DFT results

r2SCAN+SOC run on Ir₂Ca₃Ge₄ (010) surface [C2/m, No. 12], 4.3 Å thick film finished: electron work function = 3.77 eV
PET-OMat-S (machine-learned potential) run on AlW₆Ta [P4/mmm, No. 123], neutral vacancy on the W sublattice (V_W) (site 1 of 3), 32-atom simulation cell, with respect to the elemental phases finished: ΔE_f = 2.36 eV
HSE06 hybrid DFT run on GaTi₃N (100) surface [P4/mbm, No. 127], 8.5 Å thick film finished: DOS near E_F (about ±0.2 eV) = 0.564 states/eV per atom
HSE06 hybrid DFT run on Ir₅WV₄ (101) surface [P4/mmm, No. 123], 10.8 Å thick film finished: computed E_gap = 0.00 eV